Computed values

| Crystal | Symmetry | Method | Remark | Result |
|---|---|---|---|---|
| HfIrPdGa | I-4m2, No. 119 | r2SCAN meta-GGA | - | optical absorption per unit volume of a small spherical particle in water between 400 and 700 nm 10 μm²/μm³; optical absorption per unit volume of a small spherical particle in water between 700 and 1350 nm 3.4 μm²/μm³ |
| Ti4CoAg | P4/mmm, No. 123 | r2SCAN meta-GGA | metallic, and in good metals electrons carry most of the heat | K/μ 2.00; longitudinal wave speed cL 5.86 km s⁻¹; S-wave velocity VS 3.21 km s⁻¹; Debye sound velocity vD 3.58 km s⁻¹; Debye temperature 425 K; κL,min 1.1 W/(m K) |
| Hf6NiAl2 | P-62m, No. 189 | r2SCAN meta-GGA | - | mean atoms-in-molecules (AIM) basin volume for Hf 18.3 Å^3; mean atoms-in-molecules (AIM) basin volume for Ni 20.3 Å^3; mean atoms-in-molecules (AIM) basin volume for Al 22.6 Å^3 |
| Hf3CoCu2Al3 | P-62m, No. 189 | r2SCAN meta-GGA | - | main component Vzz of the EFG tensor at Hf -13.5 ×10²¹ V/m²; Hf quadrupolar asymmetry parameter ηQ 0.23; magnitude of CQ(Hf) 1102 MHz; highest nuclear quadrupole resonance frequency of hafnium 235 MHz; main component Vzz of the EFG tensor at Co -2.88 ×10²¹ V/m²; Co quadrupolar asymmetry parameter ηQ 0.00 |
| Cs2KPb2Cl7 | I4/mmm | r²SCAN+rVV10 | - | mh* (ab plane) 0.28 m_e |
| Mn2Ir | Pnma, No. 62 | r2SCAN meta-GGA | - | N(EF) 0.45 per eV per atom |
| Sc5Ag4Si6 | Immm, No. 71 | r2SCAN meta-GGA | - | first-neighbor distance r(Si–Si) 2.31 Å; shortest Ag–Si bond length 2.50 Å; shortest Sc–Si bond length 2.78 Å |
| BaSrAl | I4mm | r2SCAN meta-GGA | - | spectral reflectance R(λ) at 450 nm 41 %; spectral reflectance R(λ) at 550 nm 52 %; spectral reflectance R(λ) at 633 nm 57 %; spectral reflectance R(λ) at 650 nm 57 % |
| Ca6CuSb2 | P-62m | r²SCAN+rVV10 | - | hyperbolic spectral bandwidth Δ(ħω) 0.15 eV; average interband ε₂ between 800 and 2500 nm 22 |
| Y4PTeS2 | P2/m, No. 10 | r2SCAN meta-GGA | - | ε″ (interband, 0.5 eV) 48; ε″ (interband, 0.75 eV) 16; ε″ (interband, 1 eV) 8.6; ε″ (interband, 1.25 eV) 9.2; ε″ (interband, 1.5 eV) 12; ε″ (interband, 2 eV) 5.1 |
| GaGeAsSe | P3m1, No. 156 | r²SCAN+rVV10 | - | bulk modulus B 33 GPa |
| BaCeCuTe3 | Cmcm, No. 63 | r²SCAN+rVV10 | - | mean atomic volume 33 Å3/atom |
| LiTa2Ru3 | P4/mmm, No. 123 | r2SCAN meta-GGA | - | number of 5d electrons per tantalum atom in filled states 3.8; Ta 5d-band center vs. EF (occupied states) -3.26 eV; number of 4d electrons per ruthenium atom in filled states 7.4; Ru 4d-band center vs. EF (occupied states) -2.61 eV |
| Y2Rh5Zn2Ga | P4/mbm, No. 127 | r2SCAN meta-GGA | - | main component Vzz of the EFG tensor at Ga -1.01 ×10²¹ V/m²; Ga quadrupolar asymmetry parameter ηQ 0.00; magnitude of CQ(Ga) 4.17 MHz; highest nuclear quadrupole resonance frequency of gallium 2.09 MHz |
| Sc2TiPd3 | Cmmm | r2SCAN meta-GGA | elastically unstable | elastic modulus c44 -10.1 GPa; elastic modulus c55 47.6 GPa; elastic modulus c66 40.8 GPa |
| Th(SO4)(OH)2 | Pnma | r2SCAN meta-GGA | - | magnitude of CQ(H) 0.289 MHz; highest nuclear quadrupole resonance frequency of hydrogen 0.219 MHz; main component Vzz of the EFG tensor at S 0.46 ×10²¹ V/m²; S quadrupolar asymmetry parameter ηQ 0.79; magnitude of CQ(S) 0.765 MHz; highest nuclear quadrupole resonance frequency of sulfur 0.420 MHz |